formula  case  theory  remark  result
polar orthorhombic (Pca21) HfO2 with La on 6.25% of the cation sites and compensating vacancies on 1.56% of the O sites  (001) film at -2% biaxial strain, one quasi-random Hf30La2O63 cell, single domain, axis 1 the long one and 3 along the polarization as counted from fluorite  DFT (PBEsol)  not checked against measurements  stiffness coefficient C11 412 GPa; stiffness coefficient C22 364 GPa; stiffness coefficient C33 395 GPa; stiffness coefficient C23 142 GPa; stiffness coefficient C13 138 GPa; stiffness coefficient C12 178 GPa
Ca-Zr co-doped wurtzite GaN with 8.33% Ca and 8.33% Zr on the cation sites  cell and ions relaxed to zero stress, one Ga₄₀Ca₄Zr₄N₄₈ SQS cell, single ferroelectric domain  hybrid DFT (HSE06)  not checked against measurements  stiffness coefficient C11 301 GPa; stiffness coefficient C12 131 GPa; stiffness coefficient C13 107 GPa; stiffness coefficient C33 297 GPa; stiffness coefficient C44 82 GPa
polar orthorhombic (Pca2_1) HfO₂, Ce on 12.5% of cation sites, dopants filling adjacent cation planes in turn, planes normal to the polar phase's c axis  unstressed Hf₂₈Ce₄O₆₄ supercell, single-domain, long axis labelled 1, positive 3 along the polarization relative to the fluorite parent phase  DFT (PBEsol)  not checked against measurements  stiffness coefficient C11 360 GPa; stiffness coefficient C22 387 GPa; stiffness coefficient C33 375 GPa; stiffness coefficient C23 136 GPa; stiffness coefficient C13 119 GPa; stiffness coefficient C12 151 GPa
Pca2₁ HfO₂ with 12.5% Ti on the cation sites  zero external stress, one Hf₂₈Ti₄O₆₄ SQS supercell, one domain, index 1 for the long axis and 3 for the polar axis, pointing along P relative to fluorite  DFT (LDA)  not checked against measurements  stiffness coefficient C11 402 GPa; stiffness coefficient C22 412 GPa; stiffness coefficient C33 396 GPa; stiffness coefficient C23 135 GPa; stiffness coefficient C13 119 GPa; stiffness coefficient C12 158 GPa
La- and F-doped o-ZrO₂ (Pca2₁), La on 12.5% of cation sites and F on 6.25% of anion sites  zero external stress, one Zr₂₈La₄O₆₀F₄ SQS supercell, one domain, index 1 for the long axis and 3 for the polar axis, pointing along P relative to fluorite  r2SCAN+rVV10  not checked against measurements  stiffness coefficient C11 308 GPa; stiffness coefficient C22 337 GPa; stiffness coefficient C33 348 GPa; stiffness coefficient C23 131 GPa; stiffness coefficient C13 109 GPa; stiffness coefficient C12 126 GPa
polar orthorhombic (Pca2_1) HfO₂, Zr on 25% of cation sites, dopants filling adjacent cation planes in turn, planes normal to the polar phase's c axis  unstressed Hf₂₄Zr₈O₆₄ supercell, single-domain, long axis labelled 1, positive 3 along the polarization relative to the fluorite parent phase  DFT (r2SCAN)  not checked against measurements  stiffness coefficient C11 382 GPa; stiffness coefficient C22 411 GPa; stiffness coefficient C33 403 GPa; stiffness coefficient C23 132 GPa; stiffness coefficient C13 110 GPa; stiffness coefficient C12 146 GPa
Hf₀.₅Zr₀.₅O₂ (Pca2₁)  coherently strained (111) film, +3% biaxial, disorder represented by one Hf₁₆Zr₁₆O₆₄ quasirandom cell, single ferroelectric domain, 1-axis long, 3-axis parallel to the fluorite-referenced polarization  DFT (LDA)  not checked against measurements  stiffness coefficient C11 313 GPa; stiffness coefficient C22 379 GPa; stiffness coefficient C33 376 GPa; stiffness coefficient C23 115 GPa; stiffness coefficient C13 87 GPa; stiffness coefficient C12 110 GPa
HfO₂ in the polar orthorhombic Pca2_1 structure with La replacing 6.25% and Si replacing 3.12% of the cations, charge-balanced by vacancies on 1.56% of the O sites  zero external stress, one Hf₂₉La₂SiO₆₃ SQS supercell, one domain, index 1 for the long axis and 3 for the polar axis, pointing along P relative to fluorite  DFT (r2SCAN)  not checked against measurements; a more distorted form of the stress-free polar phase is lower  stiffness coefficient C11 314 GPa; stiffness coefficient C22 375 GPa; stiffness coefficient C33 378 GPa; stiffness coefficient C23 132 GPa; stiffness coefficient C13 110 GPa; stiffness coefficient C12 128 GPa
polar Pca2₁ phase of Hf₀.₅Zr₀.₅O₂ with 3.12 cat.% Sr and compensating vacancies on 1.56% of O sites  zero external stress, one Zr₁₆Hf₁₅SrO₆₃ SQS supercell, one domain, index 1 for the long axis and 3 for the polar axis, pointing along P relative to fluorite  DFT (PBEsol)  not checked against measurements  stiffness coefficient C11 360 GPa; stiffness coefficient C22 364 GPa; stiffness coefficient C33 360 GPa; stiffness coefficient C23 122 GPa; stiffness coefficient C13 114 GPa; stiffness coefficient C12 143 GPa
polar orthorhombic (Pca21) Hf0.5Zr0.5O2 with Sr on 6.25% of the cation sites and compensating vacancies on 3.12% of the O sites  (111) film at +2% biaxial strain, one quasi-random Hf15Zr15Sr2O62 cell, single domain, axis 1 the long one and 3 along the polarization as counted from fluorite  DFT (PBEsol)  not checked against measurements; the polar phase is strongly distorted; the atoms moved further after the cell was relaxed, which leaves some stress  stiffness coefficient C11 255 GPa; stiffness coefficient C22 336 GPa; stiffness coefficient C33 345 GPa; stiffness coefficient C23 105 GPa; stiffness coefficient C13 78 GPa; stiffness coefficient C12 93 GPa
Ca-Hf co-doped wurtzite AlN with 8.33% Ca and 8.33% Hf on the cation sites  (0001) film, εxx = εyy = 0%, single SQS cell (Al₄₀Ca₄Hf₄N₄₈), single ferroelectric domain  r2SCAN+rVV10  not checked against measurements  stiffness coefficient C11 331 GPa; stiffness coefficient C12 140 GPa; stiffness coefficient C13 118 GPa; stiffness coefficient C33 290 GPa; stiffness coefficient C44 101 GPa
Pca2₁ ZrO₂ with 12.5% Ce on the cation sites  coherently strained (001) film, 0% biaxial, disorder represented by one Zr₂₈Ce₄O₆₄ quasirandom cell, single ferroelectric domain, 1-axis long, 3-axis parallel to the fluorite-referenced polarization  DFT (LDA)  not checked against measurements  stiffness coefficient C11 374 GPa; stiffness coefficient C22 387 GPa; stiffness coefficient C33 377 GPa; stiffness coefficient C23 143 GPa; stiffness coefficient C13 138 GPa; stiffness coefficient C12 161 GPa
polar Pca2₁ phase of HfO₂ with 12.5 cat.% Dy and compensating vacancies on 3.12% of O sites  zero external stress, one Hf₂₈Dy₄O₆₂ SQS supercell, one domain, index 1 for the long axis and 3 for the polar axis, pointing along P relative to fluorite  DFT (r2SCAN)  not checked against measurements  stiffness coefficient C11 336 GPa; stiffness coefficient C22 381 GPa; stiffness coefficient C33 386 GPa; stiffness coefficient C23 131 GPa; stiffness coefficient C13 110 GPa; stiffness coefficient C12 141 GPa
wurtzite ZnO with 50% Mg on the cation sublattice  (0001) film, εxx = εyy = 0%, single SQS cell (Zn₂₄Mg₂₄O₄₈), single ferroelectric domain  r2SCAN+rVV10  not checked against measurements  stiffness coefficient C11 207 GPa; stiffness coefficient C12 119 GPa; stiffness coefficient C13 107 GPa; stiffness coefficient C33 182 GPa; stiffness coefficient C44 47 GPa
wurtzite Al0.67Sc0.33N with In on 12.5% of the cation sites  stress-free, one quasi-random Al26Sc16In6N48 cell, single domain  DFT (r2SCAN)  not checked against measurements  stiffness coefficient C11 289 GPa; stiffness coefficient C12 142 GPa; stiffness coefficient C13 125 GPa; stiffness coefficient C33 211 GPa; stiffness coefficient C44 91 GPa
wurtzite AlN doped with Ge (6.25% of cation sites), charge-compensated by cation vacancies (2.08% of cation sites)  cell and ions relaxed to zero stress, one Al₄₄Ge₃N₄₈ SQS cell, single ferroelectric domain  hybrid DFT (HSE06)  not checked against measurements  stiffness coefficient C11 387 GPa; stiffness coefficient C12 134 GPa; stiffness coefficient C13 106 GPa; stiffness coefficient C33 363 GPa; stiffness coefficient C44 118 GPa